SOGGA gives Hf3ZrCN3 (Pm-3m) a density of states within about 0.2 eV of the Fermi level of 0.269 states/eV per atom. DFT (LDA) gives CuAuSn8 (C222) a density of states within about 0.2 eV of the Fermi level of 0.444 states/eV per atom. MS1 gives Sc6Al2CN (Fm-3m) (+2.4% strain along the [111] axis, no transverse cell relaxation) a density of states within about 0.2 eV of the Fermi level of 0.331 states/eV per atom, an energy relative to the unstrained cell of 5.741 meV/atom and a uniaxial stress, positive in tension of 4.846 GPa. DFT (r2SCAN) predicts that TiAu4 (I4/m) has a density of states within about 0.2 eV of the Fermi level of 0.651 states/eV per atom. DFT-PBEsol predicts that WPt2 (Immm) (+3% (001) biaxial strain) has a density of states within about 0.2 eV of the Fermi level of 0.571 states/eV per atom, a mean Fermi velocity of 5.430 10⁵ m/s, an energy relative to the unstrained cell of 49.78 meV/atom and a mean in-plane stress, positive in tension of 16.78 GPa. PBEsol+D3(BJ) gives SrLa2Hg3 (P4/mmm) ([100], [001] shear strain component = +3%) a density of states within about 0.2 eV of the Fermi level of 0.966 states/eV per atom, an energy relative to the unstrained cell of 2.456 meV/atom and a shear stress of 0.935 GPa. mBEEF predicts that Hf2WSn3 (R-3m) has a density of states within about 0.2 eV of the Fermi level of 0.926 states/eV per atom. SOGGA predicts that L12 Ni3Co has a density of states within about 0.2 eV of the Fermi level of 1.506 states/eV per atom, a mean Fermi velocity of 2.213 10⁵ m/s, a spin polarisation near the Fermi level of -78.94 % and a largest spin moment on one atom of 1.672 μB. Experiment gives Ni3Co (Fm-3m) an ordered moment of 1.9 μB (for Co, neutron diffraction). r2SCAN+rVV10 gives CoBiS (Pmn21) a density of states within about 0.2 eV of the Fermi level of 0.290 states/eV per atom. DFT (LDA) gives Pd2AuCu3 (P4/mmm) a density of states within about 0.2 eV of the Fermi level of 0.261 states/eV per atom. DFT-PBEsol gives LaPtTe (P-6m2) a density of states within about 0.2 eV of the Fermi level of 0.736 states/eV per atom, a mean Fermi velocity of 3.626 10⁵ m/s, a shear modulus (Hill average) of 44.40 GPa, a Young's modulus (Hill average) of 115.6 GPa, an elastic constant C11 of 190.1 GPa and an elastic constant C12 of 106.8 GPa. TM gives Mg3Zr2 (R-3m) a density of states within about 0.2 eV of the Fermi level of 0.742 states/eV per atom. hybrid DFT (HSE06) predicts that PdAl6Ge2 (P-62m) has a density of states within about 0.2 eV of the Fermi level of 0.254 states/eV per atom. DFT (r2SCAN) gives TiIrSi2 (Pmc21) a density of states within about 0.2 eV of the Fermi level of 0.559 states/eV per atom. DFT (r2SCAN) predicts that ZrNi5 (Cmmm) (-0.8% [010] uniaxial strain) has a density of states within about 0.2 eV of the Fermi level of 0.970 states/eV per atom, an energy relative to the unstrained cell of 0.207 meV/atom and a uniaxial stress, positive in tension of -0.980 GPa. PBEsol+SOC predicts that MnSi2 (Fm-3m) has a density of states within about 0.2 eV of the Fermi level of 0.752 states/eV per atom, a largest spin moment on one atom of 1.605 μB and a largest orbital moment on one atom, in size of 0.030 μB.